Li-Cd-In compound Li2Cd2In in R-3m, #166 | r2SCAN meta-GGA | photon-energy span of the hyperbolic band 0.00 eV | chroma C* 2 | lightness index L* 84 | a* 1 | b* -2 | minimum plasma frequency over polarization directions 5.01 eV
Tl-Bi compound TlBi2 in P6/mmm, #191 | r2SCAN meta-GGA | photon-energy span of the hyperbolic band 0.00 eV | chroma C* 7 | lightness index L* 86 | a* 5 | b* 5 | minimum plasma frequency over polarization directions 7.10 eV
Ra-In-Sn compound RaInSn4 in P6/mmm, #191 | r²SCAN+rVV10 | photon-energy span of the hyperbolic band 0.15 eV | chroma C* 1 | lightness index L* 86 | a* 0.00 | b* -1 | minimum plasma frequency over polarization directions 3.67 eV
Li-In compound Li2In3 in P4/nmm, #129 | r2SCAN meta-GGA | photon-energy span of the hyperbolic band 0.00 eV | chroma C* 2 | lightness index L* 91 | a* -2 | b* -1 | minimum plasma frequency over polarization directions 4.95 eV
LiAlB4 in P6/mmm | r2SCAN meta-GGA | photon-energy span of the hyperbolic band 0.00 eV | chroma C* 26 | lightness index L* 81 | a* 5 | b* 26 | minimum plasma frequency over polarization directions 5.67 eV
CaIn2Sn2 in Cmmm | r2SCAN meta-GGA | photon-energy span of the hyperbolic band 0.00 eV | chroma C* 1 | lightness index L* 93 | a* -1 | b* 1 | minimum plasma frequency over polarization directions 5.05 eV
Zr-Re-Ru-Al compound ZrReRuAl in F-43m, #216 | r²SCAN+rVV10 | photon-energy span of the hyperbolic band 0.00 eV | chroma C* 9 | lightness index L* 72 | a* -3 | b* -9 | minimum plasma frequency over polarization directions 5.28 eV
BaW2P2 (barium tungsten phosphide) in I4/mmm, #139 | r2SCAN meta-GGA | photon-energy span of the hyperbolic band 0.00 eV | chroma C* 3 | lightness index L* 72 | a* 0.00 | b* -3 | minimum plasma frequency over polarization directions 1.18 eV
Rb2TlPo6 in P4/mmm, #123 | r²SCAN+rVV10 | photon-energy span of the hyperbolic band 2.89 eV | chroma C* 5 | lightness index L* 86 | a* -1 | b* 5 | minimum plasma frequency over polarization directions 0.44 eV
PtBiSb (platinum bismuth antimonide) in P2_13, #198 | r2SCAN meta-GGA | photon-energy span of the hyperbolic band 0.00 eV | chroma C* 2 | lightness index L* 82 | a* 0.00 | b* -2 | minimum plasma frequency over polarization directions 2.27 eV
YAu2 in I4/mmm | r2SCAN meta-GGA | photon-energy span of the hyperbolic band 0.00 eV | chroma C* 11 | lightness index L* 78 | a* -1 | b* 11 | minimum plasma frequency over polarization directions 4.80 eV
Hf3TcCl2 (hafnium technetium chloride) in P4mm, #99 | r2SCAN meta-GGA | photon-energy span of the hyperbolic band 0.25 eV | chroma C* 4 | lightness index L* 73 | a* -1 | b* 4 | minimum plasma frequency over polarization directions 0.45 eV